Simulation summary

CaPbTe2 (R-3m) by r2SCAN+rVV10 => modulus of rigidity 25 GPa, Young's modulus 64 GPa
(101)-oriented orthorhombic AlCo2Sc6 surface (No. 71) by r2SCAN => work function Φ 3.85 eV
cubic TaCa6O8 (No. 225) by r2SCAN => bulk modulus B 110 GPa
SrHo2Al2O7 (I4/mmm) by HSE06 with spin-orbit coupling where it matters, over all directions (remark: without spin-orbit coupling) => electron band mass 0.57 m_0
(11-20)-oriented rhombohedral SnIn2ZnO6 surface (No. 146) by HSE06, as a correction to r2SCAN+rVV10 (remark: from the mean of two faces 0.4 eV apart; about 0.8 eV less on a face of like energy; a learned potential puts a cut that couldn't be used 0.25 J/m² lower) => HSE06 ionization potential 8.35 eV, HSE06 electron affinity of the most stable surface 5.34 eV
BiAl16Sb15O48 (R3) by optB86b-vdW => net magnetic moment μ 0.00 μB/atom
monoclinic MoGd2O6 (No. 15), neutral molybdenum vacancy defect, Mo-rich chemical potentials by r2SCAN => defect formation enthalpy ΔH_f 12.03 eV
monoclinic aluminum phosphate (AlPO4) (No. 4) by r2SCAN+rVV10 => formation energy per atom -2.87 eV per atom [experiment: AlPO4 (phase not stated): formation enthalpy = -1733.8 kJ/mol (single crystal, 298 K)]
triclinic TiIn31Te16S32 (No. 1) by r2SCAN+rVV10 => calculated density 4.49 g/cm^3, formation energy ΔE_cp relative to the most competing phases 55 meV/atom, E_coh per atom 3.45 eV per atom, total DOS at the Fermi energy 0.00 per eV per atom
rhombohedral Sr24V15O64P (No. 160) by r2SCAN => calculated density 4.48 g/cm^3, formation energy ΔE_cp relative to the most competing phases 1 meV/atom, E_coh per atom 6.00 eV per atom
langasite-type SnGa5La3O14 by r2SCAN+rVV10 => net magnetic moment μ 0.00 μB/atom
cubic titanium monofluoride (TiF) (No. 225) by r2SCAN => max. atomic moment 1.61 Bohr magnetons, magnetisation μ_0M 0.00 T, absolute value of the spin polarization at E_F 0.00 %, energetic preference for ferromagnetism over the lowest-lying alternative ordering -221.5 meV per magnetic atom
RaTi2O5 (Pnma) by HSEsol => V/N 13.7 Å3/atom
In7Te10 (R32) by DD-r2SCANH with spin-orbit coupling => calculated E_g 1.88 eV
monoclinic In2MgCu2S5 (No. 8) by r2SCAN => V/N 21.5 Å3/atom
tetragonal AlCo6Ge (No. 123) by r2SCAN => net magnetic moment μ 1.15 μB/atom
tetragonal IrFe4 (No. 87) by r2SCAN => net magnetic moment μ 2.40 μB/atom
Sr16MgGe14ReO48 (Fm-3m) by r2SCANh => calculated density 6.36 g/cm^3
(110)-oriented tetragonal Ti5Te4 surface (No. 87) by r2SCAN+rVV10 => surface energy 0.49 J m-2
hexagonal Pd6LaSi4 (No. 187) by r2SCAN => V/N 15.8 Å3/atom
(0001)-oriented rhombohedral Ga2CoFe4 surface (No. 166) by r2SCAN => surface energy 1.65 J m-2
Zr2Ta3Ge4 (Pnma), (100) surface by r2SCAN => surface energy 1.94 J m-2
Ni3TeSe (R3) by r2SCAN+rVV10 (remark: with most of the surface rearranged) => average surface energy γ_avg of the Wulff particle 0.757 J m-2, area fraction of the dominant facet family in the Wulff shape 65 %, flatness of the Wulff polyhedron 1.53, elongation of the equilibrium morphology 1, degree of sphericity of the equilibrium crystal habit 0.89, formation energy of a 5-nanometer particle -0.127 eV per atom
Pb16Zr12Ti3OsO48 (P1), (101) surface by r2SCAN (remark: perhaps lowered by a distortion) => surface energy 0.98 J m-2